Calculated properties

## Y2Zn2In3 (Cmcm)
r2SCAN results
mean Bader atomic volume of yttrium: 18.2 Å^3
mean Bader atomic volume of zinc: 19.0 Å^3
mean Bader atomic volume of indium: 29.1 Å^3

## cesium strontium iodide (CsSrI3) (Cmcm)
r²SCAN+rVV10 results
mean Bader atomic volume of cesium: 40.3 Å^3
mean Bader atomic volume of strontium: 20.5 Å^3
mean Bader atomic volume of iodine: 57.2 Å^3

## barium titanium nitride (BaTi4N6) (Cmcm)
r2SCAN results
mean Bader atomic volume of barium: 18.9 Å^3
mean Bader atomic volume of titanium: 7.7 Å^3
mean Bader atomic volume of nitrogen: 12.7 Å^3

## KCa2NpO6 (R3)
r2SCAN results
mean Bader atomic volume of potassium: 18.7 Å^3
mean Bader atomic volume of calcium: 12.5 Å^3
mean Bader atomic volume of neptunium: 13.6 Å^3
mean Bader atomic volume of oxygen: 16.8 Å^3

## ReO3F (P2/c)
r²SCAN+rVV10 results
mean Bader atomic volume of rhenium: 9.2 Å^3
mean Bader atomic volume of oxygen: 15.0 Å^3
mean Bader atomic volume of fluorine: 13.3 Å^3

## SrLaAgS3 (Pnma)
r²SCAN+rVV10 results
mean Bader atomic volume of silver: 18.7 Å^3
mean Bader atomic volume of strontium: 19.6 Å^3
mean Bader atomic volume of lanthanum: 20.5 Å^3
mean Bader atomic volume of sulfur: 30.8 Å^3

## rubidium osmium fluoride (Rb2OsF8) (Imm2)
r2SCAN results
mean Bader atomic volume of rubidium: 26.5 Å^3
mean Bader atomic volume of osmium: 9.1 Å^3
mean Bader atomic volume of fluorine: 14.6 Å^3

## intermetallic VW2Ir9 (P4/mmm)
r2SCAN results
mean Bader atomic volume of vanadium: 8.8 Å^3
mean Bader atomic volume of tungsten: 11.9 Å^3
mean Bader atomic volume of iridium: 15.5 Å^3